Computed values

Within MACE-MPA-0 (machine-learned potential), hexagonal In2AuIrMg4 (P-6m2) is found to have a G_H of 23.44 GPa, a Young's modulus E in the Hill approximation of 63.34 GPa, a c11 of 110.2 GPa, a c12 of 85.96 GPa, a c13 of 27.23 GPa and a c33 of 139.9 GPa.
orthorhombic BiCdP (I2_12_12_1) was studied in PET-OMAD-S (machine-learned potential), where its G_H equals 17.56 GPa, its Young's modulus E in the Hill approximation equals 45.55 GPa, its Poisson's ratio from the Hill-averaged bulk and shear moduli equals 0.297, its aggregate compressional wave velocity V_P equals 2.863 km s⁻¹, its polycrystalline shear wave velocity equals 1.538 km s⁻¹ and its Debye characteristic temperature from elastic data equals 172.0 K.
Within PET-MAD-S 1.6 (machine-learned potential), rhombohedral ordered Mg0.2Hg0.8Se (R3m) is found to have a G_H of 13.50 GPa, a Young's modulus E in the Hill approximation of 36.92 GPa, a c11 of 69.62 GPa, a c12 of 37.88 GPa, a c13 of 32.21 GPa and a c33 of 73.93 GPa.
MgCaTe2 (P4/mmm) was studied in DFT (PBEsol), where its G_H equals 26.88 GPa, its Young's modulus E in the Hill approximation equals 67.02 GPa, its c11 equals 78.99 GPa, its c12 equals 34.38 GPa and its c13 equals 18.94 GPa.
Within MACE-MPA-0 (machine-learned potential), orthorhombic Zr4Sn3HfN2 (Fmmm) is found to have a G_H of 36.55 GPa, a Young's modulus E in the Hill approximation of 96.60 GPa, a Poisson's ratio from the Hill-averaged bulk and shear moduli of 0.322, an aggregate compressional wave velocity V_P of 4.252 km s⁻¹, a polycrystalline shear wave velocity of 2.181 km s⁻¹ and a Debye characteristic temperature from elastic data of 267.7 K.
Within MACE-MPA-0+D3(BJ) (machine-learned potential), triclinic HgZnAgI5 (P1) is found to have a G_H of 5.07 GPa, a Young's modulus E in the Hill approximation of 12.95 GPa, a highest Γ-point phonon frequency of the simulation cell of 189.6 cm⁻¹, an alloy formation enthalpy from the P1 parent compounds AgHg2I5 and AgZn2I5 of 3.136 meV/atom, a Poisson's ratio from the Hill-averaged bulk and shear moduli of 0.278 and an aggregate compressional wave velocity V_P of 1.729 km s⁻¹.
Ba2VO4 (I4/mmm) was studied in hybrid DFT (HSE06), where its G_H equals 53.08 GPa, its Young's modulus E in the Hill approximation equals 135.1 GPa, its c11 equals 193.3 GPa, its c12 equals 60.20 GPa, its c13 equals 58.95 GPa and its c33 equals 152.8 GPa.
Mn3CrAl2B4 (Cm) was studied in PET-OMat-S (machine-learned potential), where its G_H equals 142.0 GPa, its Young's modulus E in the Hill approximation equals 349.0 GPa, its highest Γ-point phonon frequency of the simulation cell equals 900.5 cm⁻¹, its alloy formation enthalpy from the Cmmm parent compounds Mn2AlB2 and Cr2AlB2 equals -1.7 meV/atom, its Poisson's ratio from the Hill-averaged bulk and shear moduli equals 0.229 and its aggregate compressional wave velocity V_P equals 8.418 km s⁻¹.
hexagonal Ga3Ba2Si (P-6m2) was studied in PET-OMAD-S (machine-learned potential), where its G_H equals 27.59 GPa, its Young's modulus E in the Hill approximation equals 67.70 GPa, its c11 equals 82.35 GPa, its c12 equals 26.25 GPa, its c13 equals 23.04 GPa and its c33 equals 65.21 GPa.
Within vdW-DF-cx, CsOsF6 (R-3) is found to have a G_H of 7.83 GPa, a Young's modulus E in the Hill approximation of 19.87 GPa, a c11 of 29.88 GPa, a c12 of 8.95 GPa, a c13 of 4.20 GPa and a c33 of 34.70 GPa.
Within DFT (r2SCAN), monoclinic Ni3Ag2CuO6 (C2/m) (remark: doubtful) is found to have a G_H of 29.77 GPa, a Young's modulus E in the Hill approximation of 84.50 GPa, a highest Γ-point phonon frequency of the simulation cell of 571.1 cm⁻¹, a Poisson's ratio from the Hill-averaged bulk and shear moduli of 0.419, an aggregate compressional wave velocity V_P of 5.377 km s⁻¹ and a polycrystalline shear wave velocity of 2.003 km s⁻¹.
rhombohedral AuBa2O2F (R-3m) was studied in DFT (PBEsol), where its G_H equals 11.01 GPa, its Young's modulus E in the Hill approximation equals 30.65 GPa, its c11 equals 79.61 GPa, its c12 equals 56.74 GPa and its c13 equals 38.58 GPa.
Within MACE-MPA-0 (machine-learned potential), Mg2Zn3S2Te3 (Imm2) is found to have a G_H of 18.53 GPa, a Young's modulus E in the Hill approximation of 48.38 GPa, a highest Γ-point phonon frequency of the simulation cell of 304.0 cm⁻¹, a Poisson's ratio from the Hill-averaged bulk and shear moduli of 0.306, an aggregate compressional wave velocity V_P of 3.966 km s⁻¹ and a polycrystalline shear wave velocity of 2.099 km s⁻¹.
Within SevenNet-l3i5 (machine-learned potential), tetragonal Cu2Zr3 (I4/mmm) is found to have a G_H of 31.59 GPa, a Young's modulus E in the Hill approximation of 84.81 GPa, a c11 of 115.4 GPa, a c12 of 73.90 GPa, a c13 of 73.69 GPa and a c33 of 136.4 GPa.
Within SOGGA, monoclinic Ga2CuAuTe2Se2 (C2) is found to have a G_H of 21.38 GPa, a Young's modulus E in the Hill approximation of 57.63 GPa, a highest Γ-point phonon frequency of the simulation cell of 238.5 cm⁻¹, an alloy formation enthalpy from the I-42m parent compounds AuCuGa2Te4 and AuCuGa2Se4 of 8.797 meV/atom, a Poisson's ratio from the Hill-averaged bulk and shear moduli of 0.348 and an aggregate compressional wave velocity V_P of 3.688 km s⁻¹.
orthorhombic ordered BaS0.2Se0.8 (Immm) was studied in PET-OMat-S (machine-learned potential), where its G_H equals 21.30 GPa, its Young's modulus E in the Hill approximation equals 53.44 GPa, its Poisson's ratio from the Hill-averaged bulk and shear moduli equals 0.254, its aggregate compressional wave velocity V_P equals 3.713 km s⁻¹, its polycrystalline shear wave velocity equals 2.131 km s⁻¹ and its Debye characteristic temperature from elastic data equals 212.2 K.
Within DFT (PBEsol), antiperovskite Ba3SnO (Pm-3m) is found to have a G_H of 27.64 GPa, a Young's modulus E in the Hill approximation of 67.88 GPa, a c11 of 77.29 GPa, a c12 of 23.79 GPa, a c44 of 28.24 GPa and a Poisson's ratio from the Hill-averaged bulk and shear moduli of 0.228.
Cs2WO2S2 (C2/c) was studied in SevenNet-l3i5 (machine-learned potential), where its G_H equals 3.00 GPa, its Young's modulus E in the Hill approximation equals 8.04 GPa, its highest Γ-point phonon frequency of the simulation cell equals 900.0 cm⁻¹, its Poisson's ratio from the Hill-averaged bulk and shear moduli equals 0.339, its aggregate compressional wave velocity V_P equals 1.786 km s⁻¹ and its polycrystalline shear wave velocity equals 0.881 km s⁻¹.
tetragonal ordered HfSn0.5Si0.5O4 (I-4m2) was studied in DFT (PBEsol), where its G_H equals 68.59 GPa, its Young's modulus E in the Hill approximation equals 185.8 GPa, its highest Γ-point phonon frequency of the simulation cell equals 943.0 cm⁻¹, its Poisson's ratio from the Hill-averaged bulk and shear moduli equals 0.354, its aggregate compressional wave velocity V_P equals 6.411 km s⁻¹ and its polycrystalline shear wave velocity equals 3.047 km s⁻¹.
Within PET-OMat-S (machine-learned potential), hexagonal Al2Zn3Y (P6/mmm) is found to have a G_H of 35.04 GPa, a Young's modulus E in the Hill approximation of 90.84 GPa, a c11 of 117.2 GPa, a c12 of 61.15 GPa, a c13 of 40.12 GPa and a c33 of 153.0 GPa.
Within PET-OMat-S (machine-learned potential), tetragonal MgZn2Rh4Ti (P4/mmm) is found to have a G_H of 72.44 GPa, a Young's modulus E in the Hill approximation of 188.8 GPa, a c11 of 268.0 GPa, a c12 of 92.06 GPa, a c13 of 124.0 GPa and a c33 of 224.0 GPa.
tetragonal AgLaMg4 (P4/mmm) was studied in MACE-MPA-0 (machine-learned potential), where its G_H equals 18.48 GPa, its Young's modulus E in the Hill approximation equals 48.01 GPa, its c11 equals 49.76 GPa, its c12 equals 30.15 GPa, its c13 equals 36.58 GPa and its c33 equals 55.03 GPa.
Within PET-OMat-S (machine-learned potential), orthorhombic Co6TiZr2Ge3 (Immm) is found to have a G_H of 53.48 GPa, a Young's modulus E in the Hill approximation of 144.9 GPa, a highest Γ-point phonon frequency of the simulation cell of 259.3 cm⁻¹, an alloy formation enthalpy from the Fm-3m parent compounds TiCo2Ge and ZrCo2Ge of 4.768 meV/atom, a Poisson's ratio from the Hill-averaged bulk and shear moduli of 0.355 and an aggregate compressional wave velocity V_P of 5.373 km s⁻¹.
KNaTeBr6 (P312) was studied in DFT (LDA), where its G_H equals 2.60 GPa, its Young's modulus E in the Hill approximation equals 7.43 GPa, its c11 equals 24.15 GPa, its c12 equals 18.92 GPa and its c13 equals 13.78 GPa.